{"compound": "In₂S₂Te", "space_group": "No. 109", "method": "DFT (PBEsol)", "conduction-band effective mass [m₀]": 0.21}
{"compound": "Zn2GeSiN4", "space_group": "I-42m", "method": "DFT (PBEsol)", "conduction-band effective mass [m₀]": 0.25}
{"compound": "LaSc2O4I", "space_group": "P4/mmm", "method": "r2SCAN-L", "conduction-band effective mass [m₀]": 0.79}
{"compound": "BeCdZn₂S₄ (beryllium cadmium zinc sulfide)", "space_group": "No. 160", "method": "DFT (PBEsol)", "conduction-band effective mass [m₀]": 0.20}
{"compound": "Cs₂CaI₄ (cesium calcium iodide)", "space_group": "No. 139", "method": "PBEsol+SOC", "conduction-band effective mass [m₀]": 0.61}
{"compound": "Li₂YSbTe₄", "space_group": "No. 10", "method": "rMGGAC", "remark": "doubtful", "conduction-band effective mass [m₀]": 0.33}
{"compound": "CsRb₂KI₄ (cesium rubidium potassium iodide)", "space_group": "No. 65", "method": "DFT (LDA)", "conduction-band effective mass [m₀]": 0.29}
{"compound": "LaBiO₂Te", "space_group": "No. 107", "method": "DFT (PBEsol)", "conduction-band effective mass [m₀]": 0.17}
{"compound": "ZnIn₂GeO₆", "space_group": "No. 148", "method": "DFT (r2SCAN)", "conduction-band effective mass [m₀]": 0.21}
{"compound": "Ba2Sr2Bi2O", "space_group": "I4/mmm", "method": "r2SCAN+rVV10", "conduction-band effective mass [m₀]": 0.24}
{"compound": "Rb5NaH6", "space_group": "P-62m", "method": "DFT (LDA)", "conduction-band effective mass [m₀]": 0.44}
{"compound": "LaHBrI", "space_group": "R3m", "method": "DFT (LDA)", "conduction-band effective mass [m₀]": 1.06}
{"compound": "KNa2POS3", "space_group": "Cm", "method": "hybrid DFT (HSE06)", "conduction-band effective mass [m₀]": 0.38}
{"compound": "NbPtIn intermetallic", "space_group": "No. 216", "method": "DFT (LDA)", "conduction-band effective mass [m₀]": 0.12}
{"compound": "AgZnVS₄ (silver zinc vanadium sulfide)", "space_group": "No. 82", "method": "TASK", "conduction-band effective mass [m₀]": 0.53}
{"compound": "Ag₂H₆P₂IBr", "space_group": "No. 6", "method": "DFT (PBEsol)", "conduction-band effective mass [m₀]": 0.30}
{"compound": "Ca3Nb2O8", "space_group": "R-3m", "method": "DFT (r2SCAN)", "conduction-band effective mass [m₀]": 0.48}
{"compound": "SrPbSe₂ (strontium lead selenide)", "space_group": "No. 166", "method": "DFT (LDA)", "conduction-band effective mass [m₀]": 0.20}
{"compound": "AlPOTeSe₂", "space_group": "No. 1", "method": "mBEEF", "remark": "doubtful", "conduction-band effective mass [m₀]": 0.93}
{"compound": "RbSrIrH₆ (rubidium strontium iridium hydride)", "space_group": "No. 216", "method": "DFT (PBEsol)", "conduction-band effective mass [m₀]": 0.67}
{"compound": "HgZn₃Te₄ (mercury zinc telluride)", "space_group": "No. 8", "method": "WC", "conduction-band effective mass [m₀]": 0.07}
{"compound": "BaNiZnBr₆ (barium nickel zinc bromide)", "space_group": "No. 149", "method": "WC", "conduction-band effective mass [m₀]": 2.53}
{"compound": "Mg4PbSiO8", "space_group": "P3m1", "method": "DFT (PBEsol)", "conduction-band effective mass [m₀]": 0.43}
{"compound": "elpasolite Cs₂NaLuBr₆", "space_group": "No. 225", "method": "WC", "conduction-band effective mass [m₀]": 0.30}